Computed values

DFT-r2SCAN run on amorphous In-Ga oxide (In:Ga = 1:2), Ga atom (bonded to 4 O; 3.05 Å from the defect) at interstitial H (charge -1; as H on metal; nearest metals In at 1.8 Å, In at 1.9 Å, Ga at 2.6 Å, Ga at 3.0 Å and Ga at 3.1 Å) (remark: such values missed their lab check; a learned potential made the glass; usually not the lowest form at this charge; includes a lasting rearrangement of the glass; the sign means little, as η is near 1) finished: nuclear quadrupole coupling constant C_Q of ⁷¹Ga = 11.7 MHz, electric field gradient asymmetry parameter = 0.97
DFT-r2SCAN run on amorphous oxide of Ga and Zn in the atomic ratio 1:1, Ga atom (bonded to 4 O; 3.22 Å from the defect) at interstitial H (charge -1; as H on metal; nearest metals Zn at 1.7 Å, Zn at 1.7 Å, Zn at 2.8 Å, Zn at 3.1 Å and Ga at 3.2 Å) (remark: such values missed their lab check; a learned potential made the glass; usually not the lowest form at this charge; the sign means little, as η is near 1) finished: nuclear quadrupole coupling constant C_Q of ⁷¹Ga = -15.7 MHz, electric field gradient asymmetry parameter = 0.94
DFT-r2SCAN run on amorphous oxide of Ga and Zn in the atomic ratio 2:1, Ga atom (bonded to 4 O; 3.15 Å from the defect) at an O vacancy (charge 0; the missing O was bonded to 2 Ga and 1 Zn; nearest metals Ga at 1.4 Å, Ga at 1.7 Å, Zn at 2.3 Å, Ga at 3.1 Å and Ga at 3.1 Å) (remark: such values missed their lab check; a learned potential made the glass) finished: nuclear quadrupole coupling constant C_Q of ⁷¹Ga = 13.0 MHz, electric field gradient asymmetry parameter = 0.80
LAK on r2SCAN geometries run on amorphous oxide of In and Ga in the atomic ratio 2:1, Ga atom (bonded to 5 O; 2.06 Å from the defect) at an O vacancy with one H 4.4 Å away (charge +1; as H on metal; the missing O was bonded to 1 In and 2 Ga; the metals nearest to the vacant site are Ga at 2.1 Å, Ga at 2.5 Å, In at 2.7 Å, In at 3.1 Å and Ga at 3.2 Å) (remark: such values missed their lab check; a learned potential made the glass; the sign means little, as η is near 1) finished: nuclear quadrupole coupling constant C_Q of ⁷¹Ga = -9.7 MHz
HSE06 on r2SCAN geometries run on amorphous In-Ga-Zn-O (In:Ga:Zn = 2:3:1), Ga atom (bonded to 4 O at 1.86 to 1.91 Å), quenched, defect-free, sample ID 8 (remark: such values missed their lab check; a learned potential made the glass) finished: nuclear quadrupole coupling constant C_Q of ⁷¹Ga = -11.6 MHz
DFT-r2SCAN run on amorphous In-Ga oxide (In:Ga = 1:5), Ga atom (bonded to 4 O; 3.64 Å from the defect) at an O vacancy holding one H (charge +1; as H on metal; the missing O was bonded to 3 Ga; nearest metals Ga at 1.8 Å, Ga at 1.9 Å, Ga at 2.2 Å, Ga at 3.6 Å and Ga at 3.8 Å) (remark: such values missed their lab check; a learned potential made the glass) finished: nuclear quadrupole coupling constant C_Q of ⁷¹Ga = -20.3 MHz, electric field gradient asymmetry parameter = 0.27
LAK on r2SCAN geometries run on amorphous oxide of Ga and Zn in the atomic ratio 5:1, Ga atom (bonded to 5 O; to 4 O without the defect; 3.38 Å from the defect) at an O vacancy holding two H (charge 0; as two H on metals; the missing O was bonded to 3 Ga; nearest metals Ga at 1.7 Å, Ga at 1.9 Å, Ga at 2.1 Å, Zn at 2.9 Å and Ga at 3.0 Å) (remark: such values missed their lab check; a learned potential made the glass) finished: nuclear quadrupole coupling constant C_Q of ⁷¹Ga = 12.8 MHz
HSE06 on r2SCAN geometries run on amorphous Ga2O3, Ga atom (bonded to 4 O; 3.34 Å from the defect) at interstitial H (charge +1; as a hydroxyl; nearest metals Ga at 2.4 Å, Ga at 2.4 Å, Ga at 2.8 Å, Ga at 3.0 Å and Ga at 3.3 Å) (remark: such values missed their lab check; a learned potential made the glass) finished: nuclear quadrupole coupling constant C_Q of ⁷¹Ga = 10.5 MHz
DFT-r2SCAN run on amorphous oxide of In and Ga in the atomic ratio 1:1, Ga atom (bonded to 4 O; 2.81 Å from the defect) at an O vacancy (charge +2; the missing O was bonded to 3 In; nearest metals In at 2.7 Å, In at 2.7 Å, Ga at 2.8 Å, In at 2.9 Å and In at 3.2 Å) (remark: such values missed their lab check; a learned potential made the glass) finished: nuclear quadrupole coupling constant C_Q of ⁷¹Ga = -16.5 MHz, electric field gradient asymmetry parameter = 0.88
HSE06 on r2SCAN geometries run on amorphous In-Ga-Zn-O (In:Ga:Zn = 1:4:1), Ga atom (bonded to 4 O; 2.60 Å from the defect) at interstitial H (charge +1; as a hydroxyl; nearest metals Ga at 2.3 Å, In at 2.5 Å, In at 2.5 Å, Ga at 2.6 Å and Ga at 2.8 Å) (remark: such values missed their lab check; a learned potential made the glass) finished: nuclear quadrupole coupling constant C_Q of ⁷¹Ga = -8.8 MHz
DFT-r2SCAN run on amorphous oxide of Ga and Zn in the atomic ratio 1:2, Ga atom (bonded to 4 O; 3.59 Å from the defect) at an O vacancy holding two H (charge 0; as two H on metals; the missing O was bonded to 4 Zn; nearest metals Zn at 1.6 Å, Zn at 1.8 Å, Zn at 2.3 Å, Zn at 2.6 Å and Zn at 3.4 Å) (remark: such values missed their lab check; a learned potential made the glass; the sign means little, as η is near 1) finished: nuclear quadrupole coupling constant C_Q of ⁷¹Ga = 7.9 MHz, electric field gradient asymmetry parameter = 0.96